First-principles data

We ran DFT-HSE06 on RbHS (R3m) and found that its V/N is 27 Å³/atom. We ran PET-MAD-S 1.6 (machine-learned potential) on a Se-for-As substitution in ordered ScP0.5As0.5 (P4/mmm) (1 in 8) and found that its ΔE_sub is -0.9 eV. We ran SevenNet-l3i5 (machine-learned potential) on In4GaAs4Sb (Imm2) and found that its Debye temperature from elastic constants is 208.2 K. We ran DFT (LDA) on the (110) surface of Mg5Zn (P4/mmm) (4.5 Å film) (remark: doubtful: it includes the strain energy of another functional's geometry) and found that its surface energy γ is 0.8 J m-2. When Pd12Mo(001) surface (Im-3) (3.7 Å film) is calculated with TM (remark: doubtful: it includes the strain energy of another functional's geometry), the surface energy γ is 2.3 J m-2. We ran SCAN+rVV10 on a neutral interstitial Cu atom in Pb6STe5 (P-1) (24-atom cell) and found that its calculated widest gap in the density of states around E_F is 0.666 eV and its calculated HOMO-LUMO gap is 0.000 eV. We ran rev-vdW-DF2 on a 2D form of ReTa2S5Se (Cm) (1 layer) (remark: doubtful) and found that its workfunction is 6.1 eV. We ran DFT-PBEsol on SrIr2Si2 (I4/mmm) and found that its bulk elastic modulus is 127 GPa. When Heusler GaNi2Zr(110) surface (Fm-3m) (6.4 Å film) is calculated with r2SCAN+SOC, the workfunction is 3.9 eV. When a K-for-Rb substitution in Bi3Mg4Rb (P4/mmm) (1 in 4) is calculated with DFT-r2SCAN, the calculated widest gap in the density of states around E_F is 0.843 eV and the calculated HOMO-LUMO gap is 0.843 eV. When a neutral Sc-on-Zr antisite in InZr2ScN (P4/mmm) (30-atom cell) is calculated with vdW-DF-cx, the electronic DOS in a window of about ±0.4 eV centered on the Fermi energy is 0.629 states/eV per atom. When the (11-20) surface of La2CuSi (R3m) (4.2 Å film) is calculated with HISS, the workfunction is 2.7 eV. When B substituting for C in V3Al2C (P4132) (1 in 4) is calculated with PET-OMAD-S (machine-learned potential), the ΔE_sub is 0.5 eV. We ran DFT-HSE06 on a neutral Cd-on-Cu antisite in CdCuLaAs2 (P3m1) (45-atom cell) and found that its calculated widest gap in the density of states around E_F is 0.506 eV and its calculated HOMO-LUMO gap is 0.000 eV. We ran DFT-HSE06 on CdMg2S2Se (Cmc21) and found that its calculated widest gap in the density of states around E_F is 3.384 eV and its calculated HOMO-LUMO gap is 3.384 eV. When a (101) film of MoSi2 (about 12 Å thick, with As for the outermost Si) is calculated with DFT-r2SCAN, the electronic DOS in a window of about ±0.2 eV centered on the Fermi energy is 0.186 states/eV per atom.